First-principles data

| formula | symmetry | experiment | theory | remark | result |
|---|---|---|---|---|---|
| eta-AuSn$_4$ | No. 68 | AuSn4 (η, Aea2): formation enthalpy = -38.7 kJ/mol, or -0.0802 eV/atom (273 K) | r2SCAN+rVV10 | - | formation energy per atom -0.01 eV per atom |
| rhombohedral InSnTe$_2$ | No. 166 | - | r2SCAN meta-GGA | - | theoretical density 6.49 g/cm^3; E$_{compound}$ − E$_{competing}$ phases 63 meV per atom; cohesive energy 2.86 eV per atom; DOS(E$_F$) 0.45 per eV per atom |
| CdZn3As4O14 | P21 | - | r2SCAN meta-GGA | - | bulk modulus B$_0$ 103 GPa |
| zircon (ZrSiO$_4$) | - | band gap = 6.5 eV (body-centred tetragonal, approximate experimental value) | PBE0 | - | theoretical band gap 7.27 eV |
| monoclinic S$_4$TaZr | No. 10 | - | r2SCAN+D4 | - | cell volume per atom 21.3 Å³ per atom |
| orthorhombic K$_2$LiSe$_4$V | No. 70 | - | the study of doping limits (r2SCAN+rVV10, against HSE06's band edges) | - | n-type doping limit (E$_{CBM}$ − E$_F$) 0.38 eV; p-type Fermi-level pinning energy above the valence-band maximum 0.31 eV |
| monoclinic Bi$_2$Cs$_4$O$_5$ | No. 12 | - | r2SCAN+rVV10 | - | net magnetic moment μ 0.00 μ_B/atom |
| monoclinic AsSe$_2$ | No. 5 | - | r2SCAN+rVV10 | - | theoretical density 4.86 g/cm^3; E$_{compound}$ − E$_{competing}$ phases 15 meV per atom; cohesive energy 2.91 eV per atom |
| Al7TiV7BO28 | P1 | - | r2SCANh | the magnetic order is undecided | largest atomic magnetic moment 1.39 μB; magnetisation μ$_{0M}$ 0.17 T; E(lowest non-FM order) − E(FM) 0.0 meV per magnetic atom |
| cubic Co$_2$GeSc(111) surface | No. 225 | - | r2SCAN meta-GGA | - | surface energy per unit area 2.26 J/m2 |
| tetragonal Ba$_2$GaO$_3$PZn | No. 129 | - | HSE06+D3 | - | net magnetic moment μ 0.00 μ_B/atom |
| chalcopyrite MgSiP2 | I-42d | - | G₀W₀@r2SCAN | - | theoretical minimum direct band gap (G0W0+SOC) 2.34 eV; theoretical energy of the minimum direct gap above E$_g$ in G₀W₀ with SO coupling 0.00 eV |